Computed values

compound  symmetry  system  method  result
ordered LiTa0.5Nb0.5O3  R-3  (0001) in-plane biaxial strain of +3.6%, no out-of-plane cell relaxation  MACE-MPA-0 (machine-learned potential)  strain energy per atom 25.75 meV atom⁻¹; average in-plane stress (tensile positive) 9.360 GPa
ordered In0.5Ga0.5Se0.25Te0.75  Fmm2  +2.4% isotropic strain within the (001) plane  DFT-PBE  strain energy per atom 4.928 meV atom⁻¹; average in-plane stress (tensile positive) 1.084 GPa
Cs2SnBrClI4  I4mm  +3% isotropic strain within the (001) plane  DFT (LDA)  strain energy per atom 5.626 meV atom⁻¹; average in-plane stress (tensile positive) 0.749 GPa
ordered In0.625Ga0.375Se0.75S0.25  P3m1  +1.6% [0001] uniaxial strain, lateral dimensions fixed  PET-MAD-S 1.6+D3(BJ) (machine-learned potential)  strain energy per atom 0.799 meV atom⁻¹; axial stress under uniaxial loading (tensile positive) 0.580 GPa